{"formula": "FK2N2", "sg": "C2/m, #12", "xc": "r²SCAN", "nearest neighbours (N–N) [Å]": 1.17, "nearest neighbours (K–F) [Å]": 2.68}
{"formula": "LaYCo", "sg": "Immm", "xc": "r²SCAN", "nearest neighbours (Co–Co) [Å]": 2.39, "nearest neighbours (La–Co) [Å]": 2.75, "nearest neighbours (Y–Co) [Å]": 2.83}
{"formula": "At2Br4Cs2Nb", "sg": "I4/mmm, #139", "xc": "r2SCAN+rVV10", "nearest neighbours (Nb–Br) [Å]": 2.58, "nearest neighbours (Nb–At) [Å]": 2.92, "nearest neighbours (Cs–Br) [Å]": 3.92}
{"formula": "RuVSe4", "sg": "P1", "xc": "r2SCAN+rVV10", "nearest neighbours (V–Se) [Å]": 2.35, "nearest neighbours (Ru–Se) [Å]": 2.43}
{"formula": "Ba5P3", "sg": "P63/mcm, #193", "xc": "r2SCAN+rVV10", "nearest neighbours (Ba–P) [Å]": 3.20}
{"formula": "Cl8Hg2NiTl2", "sg": "C2/m, #12", "xc": "r2SCAN+U+rVV10", "nearest neighbours (Hg–Cl) [Å]": 2.32, "nearest neighbours (Ni–Cl) [Å]": 2.34, "nearest neighbours (Tl–Cl) [Å]": 3.08}
{"formula": "AlBaIrMg2", "sg": "P4/mmm, #123", "xc": "r²SCAN", "nearest neighbours (Ir–Al) [Å]": 2.42, "nearest neighbours (Mg–Ir) [Å]": 2.56, "nearest neighbours (Ba–Mg) [Å]": 3.52}
{"formula": "Ba3Zn", "sg": "P4/mmm", "xc": "r²SCAN", "nearest neighbours (Ba–Zn) [Å]": 3.52, "nearest neighbours (Ba–Ba) [Å]": 3.85}
{"formula": "Mg2MnN4Tc", "sg": "P2, #3", "xc": "r²SCAN", "nearest neighbours (Mn–N) [Å]": 2.01, "nearest neighbours (Tc–N) [Å]": 2.04, "nearest neighbours (Mg–N) [Å]": 2.11}
{"formula": "Fe(SO4)2", "sg": "P-1", "xc": "r2SCAN+rVV10", "nearest neighbours (S–O) [Å]": 1.43, "nearest neighbours (Fe–O) [Å]": 1.90}
{"formula": "AuBa4BiI2", "sg": "P2/m, #10", "xc": "r2SCAN+rVV10", "nearest neighbours (Ba–Au) [Å]": 3.33, "nearest neighbours (Ba–Bi) [Å]": 3.43, "nearest neighbours (Ba–I) [Å]": 3.62}
{"formula": "N3SnTh3", "sg": "C2/m, #12", "xc": "r²SCAN", "nearest neighbours (Th–N) [Å]": 2.31, "nearest neighbours (Th–Sn) [Å]": 3.45}
{"formula": "La4NiPt", "sg": "P21/m, #11", "xc": "r²SCAN", "nearest neighbours (La–Ni) [Å]": 2.80, "nearest neighbours (La–Pt) [Å]": 2.93}
{"formula": "PbCo(PO4)2", "sg": "C2/m", "xc": "r2SCAN+U", "nearest neighbours (P–O) [Å]": 1.49, "nearest neighbours (Co–O) [Å]": 1.97, "nearest neighbours (Pb–O) [Å]": 2.13}
{"formula": "Ba2P", "sg": "Pnnm", "xc": "r2SCAN+rVV10", "nearest neighbours (Ba–P) [Å]": 3.19}
{"formula": "Cl10La6Re", "sg": "P1, #1", "xc": "r2SCAN+rVV10", "nearest neighbours (La–Re) [Å]": 2.56, "nearest neighbours (La–Cl) [Å]": 2.86}